Br3 Ca1 I1 K2 (Cm, No. 8), uniaxially strained by +2% along [010] by r2SCAN meta-GGA => cell volume per atom 35.4 Å3/atom
Ca3Sc4O9 (R-3) by DFT (PBEsol) => θD from the mean sound velocity 606.8 K
Cu2 O6 Si1 Sn1 (Pmm2, No. 25), shear strain of +0.75% between the [100] and [010] directions by HSE06 hybrid DFT (remark: not the ground state) => computed band-gap energy 2.75 eV
In1 Rh1 Te2 (R-3m, No. 166) by DFT (PBEsol) => ρ 6.826 g/cc, mean NN distance 2.769 Å, unit-cell parameter a 3.766 Å, cell length c 28.11 Å, mean distance d_avg of the 2 nearest atoms from the In site 3.231 Å
Mo1 Nb1 P3 Ti1 (R3, No. 146) by HSE06 hybrid DFT (remark: without LO-TO splitting) => maximum zone-center phonon frequency (no LO-TO splitting) 406 cm-1
Ga5 In1 N6 (P3m1, No. 156) by PET-OMat-S+D3(BJ) (machine-learned potential) => isotropic average of the lattice thermal conductivity tensor at room temperature 85.48 W/(m K), phonon thermal conductivity perpendicular to the c-axis at room temperature 101.8 W/(m K), lattice thermal conductivity κL along c at room temperature 52.92 W/(m K), isotropic average of the lattice thermal conductivity tensor at room temperature in the absence of isotopic disorder 99.41 W/(m K)
C1 O2 (P4_2/mnm, No. 136) by PBEsol+D3(BJ) => lowest q = 0 optical phonon frequency ν_opt (minus sign if imaginary) 119.6 cm-1
TiAl4 (I4/m) by DFT (PBEsol) => density of states within about 0.2 eV of the Fermi energy 0.653 states/eV per atom, direction-averaged ωp 3.813 eV, Drude plasma frequency for light polarized in the basal plane 4.221 eV, ħω_p,c 2.825 eV, direction-averaged ρλ 12.35 10⁻¹⁶ Ω m², in-plane ρ0 × λ (⊥ c) 10.30 10⁻¹⁶ Ω m²
Al2 In2 N7 Sc3 (R-3m, No. 166) by PBE0 => lowest q = 0 optical phonon frequency ν_opt (minus sign if imaginary) 77.09 cm-1
Ge1 Ni1 Y1 (P6_3/mmc, No. 194), constrained to the YNiSi lattice by DFT (PBEsol) => mean NN distance 2.516 Å, mean distance d_avg of the 3 nearest atoms from the Ge site 2.269 Å
Al4 Ge3 P4 Si1 (Cm, No. 8) by DFT (PBEsol) => cell volume per atom 21.1 Å3/atom
ZnSe (Fm-3m), +1% biaxial strain in the (001) plane by DFT (PBEsol) => lowest q = 0 optical phonon frequency ν_opt (minus sign if imaginary) 54.64 cm-1
Ca1 Pb2 Sn1 Te4 (P4/mmm, No. 123), -2.4% equibiaxial strain in (001) by DFT (PBEsol) => computed smallest direct gap 0.486 eV
Ir2 Si3 (P-3m1, No. 164), constrained to the Co2Si3 lattice by r2SCAN meta-GGA => bulk resistivity at room temperature 16.9 μΩ cm
LuBi3O4Br4 (I4mm) by HSE06+D3(BJ) => electron effective mass m* 0.29 mₑ
I3 Te1 (Cm, No. 8), constrained to the TeBr3 lattice by HSE06+D3 => computed band-gap energy 1.65 eV